First-principles data

crystal & space group & case & theory & remark & result & expt. \\
\hline
monoclinic Pb₄S₃Te & Pm, no. 6 & Sb substitutional on Pb (Sb_Pb) (site 1 of 4), 1 in 16 & r2SCAN & - & calculated widest DOS gap near the Fermi level EF 0.409 eV; calculated energy of the lowest unoccupied state relative to the highest occupied state 0.000 eV & - \\
tetragonal AlBAs₂ & P4̄m2, no. 115 & Se substitutional on As (Se_As) (next to 2 Al and 2 B), 1 in 16 & HSE06 & - & calculated widest DOS gap near the Fermi level EF 0.897 eV; calculated energy of the lowest unoccupied state relative to the highest occupied state 0.000 eV & - \\
Cs2CaCd2Te4 & C2/m & - & DSH & - & calculated widest DOS gap near the Fermi level EF 2.877 eV; calculated energy of the lowest unoccupied state relative to the highest occupied state 2.877 eV & - \\
tetragonal calcium zirconium vanadium oxide CaZrV₂O₈ & I4̄m2, no. 119 & W substitutional on vanadium (W_V) (site 1 of 2), 1 in 6 & vdW-DF & - & calculated widest DOS gap near the Fermi level EF 2.591 eV; calculated energy of the lowest unoccupied state relative to the highest occupied state 0.000 eV & - \\
rhombohedral cesium tin oxide Cs₂Sn₂O₃ & R3̄m, no. 166 & Ba substitutional on Cs (Ba_Cs) (site 2 of 2), 12.5% Ba & HSE06 & - & calculated widest DOS gap near the Fermi level EF 1.445 eV; calculated energy of the lowest unoccupied state relative to the highest occupied state 0.000 eV & - \\
monoclinic silver iron zirconium fluoride AgFeZr₂F₁₁ & C2/m, no. 12 & Hf substitutional on Zr (Hf_Zr), 1 in 4 & HSE06 & doubtful & calculated widest DOS gap near the Fermi level EF 3.803 eV & - \\
tetragonal barium gold indium oxide Ba₂AuInO₄ & P4/mmm, no. 123 & - & HSE06 & - & calculated widest DOS gap near the Fermi level EF 2.905 eV; calculated energy of the lowest unoccupied state relative to the highest occupied state 2.905 eV & - \\
orthorhombic Cd₃STe₂ & Imm2, no. 44 & Br substitutional on S (Br_S), 1 in 5 & HSE06 & - & calculated widest DOS gap near the Fermi level EF 1.321 eV; calculated energy of the lowest unoccupied state relative to the highest occupied state 0.000 eV & - \\
SC16 GaAs & Pa-3 & N substituting for As, 1 in 16 & r2SCAN50 & - & calculated widest DOS gap near the Fermi level EF 1.742 eV; calculated energy of the lowest unoccupied state relative to the highest occupied state 1.742 eV & undoped GaAs (phase not stated): band gap 1.43 eV (near room temperature) \\
monoclinic strontium yttrium fluoride SrYF₅ & C2/c, no. 15 & Br substitutional on F (Br_F) (2-fold site), 1 in 20 & HSE06 & - & calculated widest DOS gap near the Fermi level EF 7.527 eV; calculated energy of the lowest unoccupied state relative to the highest occupied state 7.527 eV & - \\
cubic beryllium cadmium sulfide BeCd₃S₄ & P4̄3m, no. 215 & Sb substitutional on S (Sb_S), 1 in 16 & DD-RSH-CAM & doubtful: the run may have ended in a false, metastable or unconverged electronic or spin state & calculated widest DOS gap near the Fermi level EF 1.358 eV; calculated energy of the lowest unoccupied state relative to the highest occupied state 0.000 eV & - \\
Na2NiGaF7 & Imma & Pb substituting for Na (site 1 of 2), 1 in 8 & DD-RSH-CAM & not the ground state; doubtful: the moment doesn't fit the electron count, so bands are partly filled on this k-mesh & calculated widest DOS gap near the Fermi level EF 8.394 eV; calculated energy of the lowest unoccupied state relative to the highest occupied state 0.000 eV; total spin magnetic moment of the cell 8 μB; highest spin moment of any atom 1.888 μB & - \\
Cu2ZnSiS4 & Pmn21 & Au substituting for Cu, 12.5% Au & HSE06 & - & calculated widest DOS gap near the Fermi level EF 2.521 eV; calculated energy of the lowest unoccupied state relative to the highest occupied state 2.521 eV & undoped Cu2ZnSiS4 (orthorhombic, wurtzite-derived, Pmn21): band gap 3.25 eV \\
tetragonal In₃PAsSb & P4̄m2, no. 115 & - & HSE06 & - & calculated widest DOS gap near the Fermi level EF 0.342 eV; calculated energy of the lowest unoccupied state relative to the highest occupied state 0.342 eV & - \\
orthorhombic Zn₄S₂SeTe & Pmm2, no. 25 & neutral Se vacancy (V_Se), 32-atom cell & revTPSS & - & calculated widest DOS gap near the Fermi level EF 1.335 eV; calculated energy of the lowest unoccupied state relative to the highest occupied state 1.335 eV & - \\
BaAg2SnS2Se2 & C2 & Te substituting for Se, 1 in 8 & PBE0 & - & calculated widest DOS gap near the Fermi level EF 1.842 eV; calculated energy of the lowest unoccupied state relative to the highest occupied state 1.842 eV & - \\
V2CdBr6 & - & sheet & HSE06 & - & calculated widest DOS gap near the Fermi level EF 3.461 eV; calculated energy of the lowest unoccupied state relative to the highest occupied state 3.461 eV; highest spin moment of any atom 2.689 μB & - \\
calcium hydride iodide & - & Sr substitutional on Ca (Sr_Ca) in a sheet, 12.5% Sr & PBEsol & - & calculated widest DOS gap near the Fermi level EF 3.798 eV; calculated energy of the lowest unoccupied state relative to the highest occupied state 3.798 eV & - \\
rhombohedral HfSeH₂ & R3̄m, no. 166 & neutral Hf vacancy (V_Hf), 32-atom cell & HISS & doubtful: the moment doesn't fit the electron count, so bands are partly filled on this k-mesh & calculated widest DOS gap near the Fermi level EF 0.406 eV; calculated energy of the lowest unoccupied state relative to the highest occupied state 0.000 eV; total spin magnetic moment of the cell 0.750 μB; highest spin moment of any atom 0.547 μB & - \\
rhombohedral B₄PAsSb₂ & R3m, no. 160 & neutral Sb vacancy (V_Sb) (site 2 of 2), 32-atom cell & HSE06 & - & calculated widest DOS gap near the Fermi level EF 0.339 eV; calculated energy of the lowest unoccupied state relative to the highest occupied state 0.339 eV; total spin magnetic moment of the cell 1 μB; highest spin moment of any atom 0.308 μB & - \\
monoclinic gallium aluminum phosphide Ga₂AlP₃ & Pm, no. 6 & neutral Ga vacancy (V_Ga) (site 4 of 4), 24-atom cell & DD-PBE0 & doubtful: the moment doesn't fit the electron count, so bands are partly filled on this k-mesh & calculated widest DOS gap near the Fermi level EF 1.343 eV; calculated energy of the lowest unoccupied state relative to the highest occupied state 0.000 eV; total spin magnetic moment of the cell 0.501 μB; highest spin moment of any atom 0.108 μB & - \\
orthorhombic magnesium zinc sulfide MgZnS₂ & Pmn2₁, no. 31 & Cd substitutional on Zn (Cd_Zn), 1 in 16 & DD-RSH-CAM & - & calculated widest DOS gap near the Fermi level EF 4.680 eV; calculated energy of the lowest unoccupied state relative to the highest occupied state 4.680 eV & - \\
orthorhombic MgHgSeTe & Pmm2, no. 25 & - & GW (G0W0@PBE) & - & calculated widest DOS gap near the Fermi level EF 0.887 eV; calculated energy of the lowest unoccupied state relative to the highest occupied state 0.887 eV & - \\
GaAl2As2Sb & P1 & neutral Al vacancy (site 3 of 4), 48-atom cell & HSE06 & - & calculated widest DOS gap near the Fermi level EF 0.868 eV; calculated energy of the lowest unoccupied state relative to the highest occupied state 0.000 eV & - \\
monoclinic Pt₄S₃Se₄Te & Cm, no. 8 & - & SCAN0 & doubtful & calculated widest DOS gap near the Fermi level EF 0.986 eV; calculated energy of the lowest unoccupied state relative to the highest occupied state 0.986 eV & - \\
cubic strontium aluminum niobate & Fm3̄m, no. 225 & Lu substitutional on Sr (Lu_Sr), 1 in 8 & r2SCAN & - & calculated widest DOS gap near the Fermi level EF 3.712 eV; calculated energy of the lowest unoccupied state relative to the highest occupied state 0.000 eV & - \\
Hg4Zn2Se3Te3 & Pm & Cd substituting for Hg (site 4 of 4), 1 in 8 & HSE06 & - & calculated widest DOS gap near the Fermi level EF 0.241 eV; calculated energy of the lowest unoccupied state relative to the highest occupied state 0.241 eV & - \\
Ga2AlSb3 & Cm & - & HSE06 & - & calculated widest DOS gap near the Fermi level EF 1.013 eV; calculated energy of the lowest unoccupied state relative to the highest occupied state 1.013 eV & - \\
orthorhombic selenium monosulfide & P2₁2₁2₁, no. 19 & Br substitutional on S (Br_S) (site 2 of 2), 1 in 16 & DD-r2SCANH & - & calculated widest DOS gap near the Fermi level EF 1.690 eV; calculated energy of the lowest unoccupied state relative to the highest occupied state 1.690 eV; total spin magnetic moment of the cell 1 μB; highest spin moment of any atom 0.356 μB & - \\
orthorhombic AtCl₃ & Cmc2₁, no. 36 & - & TASK & - & calculated widest DOS gap near the Fermi level EF 1.998 eV; calculated energy of the lowest unoccupied state relative to the highest occupied state 1.998 eV & - \\
CaMg2S3 & Immm & neutral Ca vacancy, 30-atom cell & r2SCANh & doubtful: the k-mesh, or the interpolation on it, may be too coarse & calculated widest DOS gap near the Fermi level EF 4.164 eV; total spin magnetic moment of the cell 0.250 μB; highest spin moment of any atom 0.039 μB & - \\
monoclinic strontium silver gold oxide Sr₂AgAuO₄ & C2/m, no. 12 & - & B3LYP & - & calculated widest DOS gap near the Fermi level EF 2.936 eV; calculated energy of the lowest unoccupied state relative to the highest occupied state 2.936 eV & - \\